Calculated properties

When monoclinic Ca2InSn [P2_1/m] is calculated with r2SCAN, the unscreened Drude plasma energy is 2.62 eV, the lowest bare plasma energy over all polarisations is 1.32 eV, the energy of the lowest-lying plasmon is 11.37 eV, the α_s (opaque sample) is 53 %, the daylight transmission at 10 nm thickness is 26 % and the spectral width of the hyperbolic regime is 0.38 eV.